{"compound": "amorphous Zn2SiO4", "system": "reaction Zn-O + NH3 → Zn-NH2 + H-O of one molecule with one Zn-O bond, at one 1.98 Å bond picked as typical, with the attacked Zn bonded to 4 O, and the leaving O to 1 Si and 2 Zn at angles of 100° and 121° to the bond, at the transition state", "method": "r2SCAN+rVV10", "remark": "a learned potential made the glass; other bonds change too; the attacked bond doesn't fully break", "Bader charge on the attacked Zn atom [e]": 1.31, "leaving O Bader charge [e]": -1.46, "Bader effective charge of the N atom originating from the molecule [e]": -1.33, "QTAIM charge of the transferred H atom [e]": 0.61}
{"compound": "YAG (Y3Al5O12)", "space_group": "Ia-3d", "system": "As on Y's site", "method": "r²SCAN", "number of singly occupied orbitals in the -2 charge state": 0.0}
{"compound": "Ga2O3 (amorphous)", "system": "O atom (bonded to 3 Ga; 3.79 Å from the defect) at an O vacancy holding one H (charge +1; as H on metal; the missing O was bonded to 3 Ga; nearest metals Ga at 1.6 Å, Ga at 2.8 Å, Ga at 3.0 Å, Ga at 3.1 Å and Ga at 3.3 Å)", "method": "HSE06 on r2SCAN geometries", "remark": "such values missed their lab check; a learned potential made the glass", "NQCC C_Q for ¹⁷O [MHz]": 3.97}
{"compound": "reaction HCl* → Cl* + H* on Si-terminated PtSi(011) (axes b < a < c) precovered with 10.1 Si per nm²", "system": "slab area 1.58 × 10⁻¹⁴ cm² per cell", "method": "rev-vdW-DF2", "transition-state Cl–H bond length for the bond being broken [Å]": 1.50, "abs(ν_imag) at the TS, rigid slab [cm-1]": 213, "net Bader charge of the adsorbate at the transition state [e]": -0.29, "E_ZPE(TS) − E_ZPE(IS) [eV]": -0.07}
{"compound": "a-InGaO (In:Ga = 2:1)", "system": "In atom (bonded to 4 O and 1 H; to 6 O without the defect; 2.00 Å from the defect) at interstitial H (charge -1; as H on metal; nearest metals In at 1.8 Å, In at 2.0 Å, Ga at 2.4 Å, Ga at 3.3 Å and Ga at 3.6 Å)", "method": "HSE06 on r2SCAN geometries", "remark": "such values missed their lab check, which had only other elements; a learned potential made the glass; usually not the lowest form at this charge", "¹¹⁵In quadrupolar coupling constant C_Q [MHz]": -327}
{"compound": "monoclinic YAl3N4", "space_group": "Cm, #8", "system": "Ce_Al, alloy with ordered site occupancy, 2a crystallographic site with 4 adjacent nitrogen atoms, 1.96 Å away on average", "method": "HSE", "remark": "not checked against measurements", "highest thermodynamically stable charge state [e]": 1}
{"compound": "reaction Rh(MeCp)(chd)* → Rh(chd)* + (MeCp)* on Rh(111) precovered with 1.3 (MeCp) per nm²", "system": "1.57 nm² cell, chd: 1,3-cyclohexadiene", "method": "rev-vdW-DF2", "remark": "this method missed its lab check on clean surfaces' barriers; any barrier to entering the layer is left out; the saddle is mainly another motion than the bond's breaking", "ETS relative to the gas-phase reactant [eV]": -0.42}
{"compound": "cubic Ni (nickel)", "space_group": "Fm-3m, #225", "system": "A step (close-packed, with a square microfacet) on the (111) surface, no reconstruction, monolayer-high, from the (223) vicinal surface with 9.9 Å wide terraces", "method": "GGA-PBEsol", "reduction in step energy per period due to relaxation [meV]": 51, "number of extra broken bonds per step period relative to the terraces (2.94 Å cutoff)": 2, "period along the step edge [Å]": 2.45, "step height [Å]": 2.00}
{"compound": "ferroelectric Pca2_1 Hf0.5Zr0.5O2(001) film sandwiched between Mo(110) electrodes under short-circuit conditions", "system": "thickness 8 cation planes, ordered alloy, bcc Mo electrodes strained onto the film, abrupt single-domain, P with respect to cubic fluorite, top interface with its first electrode layer replaced by W, P directed away from the top", "method": "r2SCAN+rVV10", "remark": "not checked against measurements", "normal component of the electric field within the film (negative if directed against the polarisation) [MV/cm]": 0.4}
{"compound": "(Ca, Si) co-doped layered hexagonal GaN with 8.33% Ca and 8.33% Si on the cation sites, layers held flat", "system": "wz (0001) in-plane lattice, ε∥ = +2%, 1 SQS, Ga40Ca4Si4N48", "method": "r2SCAN+rVV10", "cell volume normalized per cation site [Å3]": 22.20, "c/a": 1.473, "average in-plane stress (positive = tensile, negative = compressive) [GPa]": -10.2}
{"compound": "hexagonal lanthanum(III) oxide", "system": "N_O, total magnetic moment 0 μB for q = +1 and 1 μB for q = 0, metastable configuration at q = 0", "method": "HISS", "remark": "one charge is never the lowest (negative U)", "mass-weighted atomic displacement between the relaxed +1 and 0 charge states [amu^½ Å]": 4.35, "largest atomic displacement between the +1 and 0 charge states [Å]": 0.39}
{"compound": "first intermediate in the aqueous cleavage of the Si-O bond of SiF3-OSn(OH)3 (a cluster model of a silicate of Sn) by HF", "system": "3 further explicit waters, etchant at 1 mol/L, associative path; at this point: adduct", "method": "B3LYP-D4/C-PCM", "Si-O bond distance (bond to the leaving group) [Å]": 1.624}
{"compound": "inward migration of oxygen at the Ni/Si-terminated (010) surface of NiSi", "system": "in the b < a < c setting, the least strongly adsorbed atom of 5.2 O atoms/nm² (3 atoms/cell), the others still on the surface, from the most stable adsorbed site to the most stable site in the top 2.15 Å", "method": "BEEF-vdW on rescaled rev-vdW-DF2 geometries", "remark": "not checked against measurements; a lower route may have been missed", "ZPE-uncorrected overall barrier [eV]": 2.23}
{"compound": "one argon atom introduced into the amorphous TiN structure", "system": "mean of the model structures", "method": "r²SCAN", "remark": "not checked against measurements; the glass itself settled at a site, which makes this unsure; a most stable site has a host atom moved to another place, and a lower one may have been missed; a site's energy may be too low, if the glass itself settled; a learned potential made the glass", "zero-point correction to the solution energy at the most stable site (from Ar gas) [eV]": 0.04}
{"compound": "near-interface Hf-O bond (regular, non-defective) in the HfO2/Ge(001) stack", "system": "1.8 Å into the amorphous HfO2 from interface 1, the upper (001) face of Ge against HfO2, total charge 0, reaction: among the atoms of Hf-O + HF, a step that breaks O-Hf, O-Hf, O-Hf, O-Hf, Hf-O and O-H and forms O-Hf and O-H", "method": "HSE", "remark": "one path at one site in one model; not checked against measurements", "ΔE_rxn [eV]": -0.60}
{"compound": "first transition state in the aqueous cleavage of the Si-C bond of Si(OH)F2-CH3 (a cluster model of a low-k organosilicate) by HF with H3O⁺", "system": "3 further explicit waters, etchant at 1 mol/L, its parts already together, associative path; at this point: Si-F forms and H transfer", "method": "ωB97M-V/SMD//B3LYP-D4", "Wiberg bond order (WBO) of the silicon–carbon bond to the leaving group": 0.82, "IAO-derived charge of the silicon center [e]": 1.93, "IAO atomic charge on the departing C atom [e]": -0.94, "Si-F Wiberg bond order (forming bond)": 0.20}
{"compound": "4H-carborundum", "system": "Hg_Si, 4H polytype, charge -1, spin 1/2, on the hexagonal site of Si, about C1 symmetry, nucleus: Si with 4 C at 1.85 to 1.89 Å, 1.85 Å from the atom with the most spin", "method": "r2SCAN on HSE06 geometries", "local spin population from Voronoi analysis [electrons]": 0.008}
{"compound": "AlN(0001), with three F for every four top Al atoms", "system": "surface Al atom (bonded to 3 N and F; 1.8 Å below the adsorbate-free surface's top heavy atom) beside intact adsorbed EtSH, coverage 1.00 per nm²", "method": "HSE06 ΔSCF on r2SCAN+rVV10 geometries", "remark": "its lab check passed, but had no case like this; the slab has an unscreened polarization field; the slab's own field lowers the top's lines by roughly 0.55 eV against the substrate's; its calibration, in a metal, may not carry over; a bond of the surface opens", "Al 2p3/2 core-level binding energy (CLBE, from the surface's pre-adsorption vacuum level, aligned to one measured peak) [eV]": 80.94}
{"compound": "low-cristobalite SiO2(101) (single-silanol coverage: 4.9 nm⁻²)", "system": "band of the O-H stretch of hydrogen-bonded OH bonded to Si (one mode per cell) at the reacting site after the step Ta-O-H* + HfCl4 → Ta-O-HfCl3* + HCl (earlier: TaCl5 binds at O-H and loses Cl as HCl, then H2O replaces the grafted group's Cl with OH, releasing HCl (four times)), computational cell 1.6 nm² in area", "method": "GGA-PBEsol", "remark": "not checked against measurements; the product may have lower forms; rough, from few k-points", "infrared band strength per cell, summed over the two in-plane axes [km/mol]": 950}
{"compound": "wurtzite ZnO with Ce on 4.17% of the cation sites and compensating vacancies on 4.17% of the cation sites", "system": "stress-free, one quasi-random Zn44Ce2O48 cell", "method": "GGA-PBEsol", "remark": "not checked against measurements", "unit-cell parameter a [Å]": 3.221, "lattice parameter c [Å]": 5.243}
{"compound": "Ge(111):Cl (1 ML Cl on the top Ge atoms) after adsorption of 2.4 O per nm²", "system": "reaction 1/2 O2(g) → O(surface), periodic surface cell, 1.25 nm² in area", "method": "rev-vdW-DF2//r2SCAN+rVV10", "remark": "r2SCAN+rVV10 missed its lab check on metals; a rebuilt layer, which a real surface needn't reach", "cumulative average reaction energy up to this coverage, starting from zero [eV]": -1.84, "average reaction energy from 1.6 per nm² to this coverage [eV]": -1.98}
{"compound": "monoclinic ZrO2", "space_group": "P21/c", "system": "Ag on Zr's site, charge -2, spin 1/2, about C1 symmetry, nucleus: Zr with 7 O at 1.99 to 2.28 Å, 3.71 Å from the atom with the most spin", "method": "r2SCAN on HSE06 geometries", "remark": "not checked against measurements", "e²qQ/h (⁹¹Zr) [MHz]": -24.1}
{"compound": "Al3Sc", "space_group": "Pm-3m", "system": "randomly placed Mo atoms on Sc sites, 5.8 per 100 lattice sites, or 23% of the Sc sites", "method": "LDA on PBEsol geometries", "Fermi-level DOS per atom [states/(eV atom)]": 0.41}
{"compound": "gaseous NbHEt4", "system": "name: tetraethylhydridoniobium", "method": "PBE0-D3(BJ)//ωB97X-D3(BJ)", "remark": "not checked against measurements", "vertical ionization energy [eV]": 8.16, "AIE (cation rearranges) [eV]": 5.62, "vertical EA [eV]": 0.06, "electron affinity (adiabatic) [eV]": 0.83, "VDE (anion) [eV]": 1.20}
{"compound": "zinc-blende InP", "space_group": "F-43m", "system": "P on In's site next to Si on In's site, charge +2, spin 1/2, about Cs symmetry, nucleus: P with 3 P at 2.24 to 2.25 Å, part of the defect, 2.8 Å from the atom with the most spin", "method": "r2SCAN on HSE06 geometries", "remark": "the isotropic part lacks core polarization", "isotropic component of the phosphorus-31 hyperfine tensor [MHz]": 1608, "axial hyperfine parameter b of phosphorus-31 (with A∥ = a + 2b) [MHz]": 64.0}
{"compound": "cubic CuPd", "space_group": "Pm-3m, #221", "system": "[100] tensile deformation with full transverse and shear relaxation", "method": "r²SCAN", "transverse strain perpendicular to the loading direction and to [010] at 1% tensile strain [%]": -0.4, "transverse strain perpendicular to the loading direction and to [010] at 2.5% tensile strain [%]": -1.1}
{"compound": "Au substituted at the Ni position in non-crystalline Ni60Nb40", "system": "averaged over sites", "method": "RPBE on r2SCAN geometries", "remark": "the same calculation in r2SCAN missed its lab check; a learned potential made the glass; only 2 sites gave a value; sites were chosen for an easy hop of the host's atom", "Q − Q_self for the vacancy hop, with Ni as the self-diffusing atom (barrier difference less binding) [eV]": -0.39}
{"compound": "breaking of the Zn-S bond in a cluster model of ZnS, Zn(OH)(H2O)2-SH, on reaction with HF in the aqueous phase", "system": "1 M etchant, 3 more waters treated explicitly, bond from the metal to the incoming group forms first", "method": "r2SCAN-D4/SMD//B3LYP-D4", "remark": "this method missed its lab check; the change with temperature is unreliable; the metal has fewer neighbors than in many solids, so may react far more easily than its film; the metal may hold too few waters; ωB97M-V's barriers on metals are below measured ones", "log10 of the Eyring rate constant per bond (s⁻¹) at 80 °C and 1 M etchant": 3.1}
{"compound": "amorphous indium tantalum oxide (In:Ta = 5:1 in atomic ratio) with interstitial hydrogen", "system": "in charge state -1, bonded as H–O(In)3 with O–In distances 2.14, 2.19, 2.19 Å, next O 1.4 Å from H", "method": "r²SCAN", "remark": "a learned potential made the glass; this method's wavenumbers just missed their lab check", "ν_O-H (harmonic) [cm-1]": 2266, "oxygen–hydrogen bond length [Å]": 1.038, "Bader atomic charge of H [e]": 0.63}
{"compound": "Al vacancy near the heterointerface of Al0.25Ga0.75N grown pseudomorphically on GaN(0001)", "system": "3.5 Å into the Al0.25Ga0.75N from interface 2, the N-face (000-1) of GaN against Al0.25Ga0.75N, site bonded to 4 N", "method": "r²SCAN", "remark": "one site in one model; one charge is only metastable; a broken-symmetry spin state; the same calculation in HSE06 missed its lab check", "trap energy ET − EV for the +1/0 transition, with respect to the GaN valence band [eV]": -0.01}
{"compound": "bare Mo(110) slab", "system": "N atom (in C3H11AlN; bonded to 3 C and Al) of reacted AlH3(NMe3) (split into C3H11AlN (on Mo) and H (on Mo)), at a coverage of 0.89/nm²", "method": "PBEsol ΔSCF on r2SCAN+rVV10 geometries", "remark": "its lab check passed, but had no case like this; other products may be lower; the hole is probably overscreened in this small cell", "N 1s BE (vs. EF, one-point calibration to experiment) [eV]": 402.13}
{"compound": "unfunctionalized (10-10) face of ZnO in the wurtzite structure", "system": "F atom (bonded to 3 Zn of the surface) of reacted MoF6 (split into F5MoO (with O from the slab, on Zn) and F (on Zn)), at a coverage of 0.75/nm²", "method": "PBEsol ΔSCF on r2SCAN+rVV10 geometries", "remark": "not checked against measurements; other products may be lower", "F 1s BE shift (reference: F attached to Mo in MoF6 vapor) [eV]": -2.87}